DFT results

Compound; Case; Functional; Remark; Result
CCC(ads) → C2(ads) + C(ads) on mixed-terminated (Al/Ni) NiAl(110); -; rev-vdW-DF2; this method missed its lab check; activation barrier from the adsorbed reactant 1.16 eV
reaction cyclo[C(CCH)CHCHCHCHCH]* → cyclo[C(CCH)CCHCHCHCH]* + H* on Mo(110) precovered with 10.7 O per nm²; cell cross-section 1.12 nm^2; r2SCAN+rVV10//rev-vdW-DF2; "the same calculation in rev-vdW-DF2 missed its lab check on clean surfaces' barriers; the layer rearranges into a higher form than its reference, and a lower one may exist; the layer has a lower arrangement that the search missed"; activation barrier from the adsorbed reactant 1.43 eV
the reaction Al(C2H5)Cl2* → Al(C2H5)Cl* + Cl* on Al/Rh-terminated RhAl(110); -; rev-vdW-DF2; this method missed its lab check; "activation barrier from the adsorbed reactant 0.10 eV; energy of the transition state relative to the gas-phase reactant -1.84 eV"
the reaction SiF2I2* → SiFI2* + F* on Ni-terminated δ-Ni2Si(100) (axes b < a < c); -; r2SCAN+rVV10//rev-vdW-DF2; "the same calculation in rev-vdW-DF2 missed its lab check; the path may rise further; only an estimate, as no saddle converged; further bonds break past the saddle"; "activation barrier from the adsorbed reactant 0.19 eV; energy of the transition state relative to the gas-phase reactant -1.45 eV"
dissociation of adsorbed AlBrCl3 into AlCl3* and Br* on Al-terminated Al3Ta(110); -; r2SCAN+rVV10//rev-vdW-DF2; the same calculation in rev-vdW-DF2 missed its lab check; activation barrier from the adsorbed reactant 0.02 eV
the reaction CF3C(O)CC(CF3)O* → CC(CF3)O* + CF3CO* on Ru(0001); -; optB88-vdW//rev-vdW-DF2; the same calculation in rev-vdW-DF2 missed its lab check; activation barrier from the adsorbed reactant 0.68 eV
SiH2Cl2(a) → SiH2Cl(a) + Cl(a) on Si-terminated NbSi2(10-12) predosed to a coverage of 5.2 I atoms/nm²; cell cross-section 1.53 nm^2; rev-vdW-DF2; "this method missed its lab check on clean surfaces' barriers; the surface itself rearranges"; "activation barrier from the adsorbed reactant 1.13 eV; reverse activation barrier from the separately adsorbed products 1.71 eV; energy of the transition state relative to the gas-phase reactant 0.61 eV"
SiBr2I* → SiBrI* + Br* on the Si-terminated tetragonal WSi2(112) surface; -; RPBE//rev-vdW-DF2; the saddle is mainly another motion than the bond's breaking; activation barrier from the adsorbed reactant 0.39 eV